Compound & Symmetry & Functional & Remark & Energy of mixing from FeNi6Ga and FeNi6Al in the P4/mmm structure [meV/atom] \\
\hline
tetragonal Fe$_2$Ni$_{12}$AlGa & I4/mmm, No. 139 & SOGGA11 & doubtful: it includes the strain energy of another functional's geometry & 0.842 \\